Simulation summary

HSE06 predicts that Nd₂Ir₃Pt in R3̄m, #166 has a D(E) averaged from about 0.4 eV below to about 0.4 eV above E_F of 0.511 states/eV per atom, a degree of spin polarisation around E_F of 8.84 % and a highest spin magnetic moment among all atomic sites of 3.068 μ_B. r²SCAN+SOC gives HfScPdAu₃ in Imm2, #44 a formation energy per atom of -0.85 eV/atom. PBEsol predicts that Mg2Cd3S5 in R-3m (-2% biaxial strain in the (10-10) plane) has a total energy per atom referenced to zero strain of 7.380 meV per atom and an average in-plane stress (tensile positive) of -3.224 GPa. MACE-MPA-0 (machine-learned potential) gives YMn₂Ga₂C in P4/mmm, #123 a formation energy per atom of -0.42 eV/atom.